La₆Zn₂N (space group P2₁/c, no. 14)
functional: r²SCAN
states at the Fermi level per eV per atom of its element (La 5d): 0.85
states at the Fermi level per eV per atom of its element (La 4f): 0.085
states at the Fermi level per eV per atom of its element (Zn 3d): 0.012
states at the Fermi level per eV per atom of its element (N 2p): 0.085

Co3RuAl4 (space group P4/mmm)
functional: r²SCAN
states at the Fermi level per eV per atom of its element (Co 3d): 0.27
states at the Fermi level per eV per atom of its element (Ru 4d): 0.58
states at the Fermi level per eV per atom of its element (Al 3p): 0.092

ScRuPtGa (space group F-43m, no. 216)
functional: r²SCAN
states at the Fermi level per eV per atom of its element (Sc 3d): 0.085
states at the Fermi level per eV per atom of its element (Ru 4d): 0.18
states at the Fermi level per eV per atom of its element (Pt 5d): 0.065
states at the Fermi level per eV per atom of its element (Ga 4s): 0.001
states at the Fermi level per eV per atom of its element (Ga 4p): 0.050

Sr2Ca8Mg (space group P4/mmm)
functional: r²SCAN
states at the Fermi level per eV per atom of its element (Sr 4d): 1.17
states at the Fermi level per eV per atom of its element (Ca 3d): 0.80